[one-shot HSE06 on r2SCAN+rVV10 orbitals and geometries] a free-standing (011) film of 12 cation layers cut from polar orthorhombic (Pca21) ZrO2, polar axis c, with 3 H2O taken up on each face and 1 × (H⁺ taken off on the positive face and H⁺ added on the negative face) per 38 Å² cell (remark: not checked against measurements; sensitive to the arrangement of H; the k-mesh can miss a band edge): ionisation energy EI on the P+ side = 7.26 eV, IP (P⁻ surface) = 6.76 eV, EA of the positively polarized surface = 1.73 eV, EA of the negatively polarized surface = 1.23 eV, calculated bandgap energy (counting any surface states) = 5.5 eV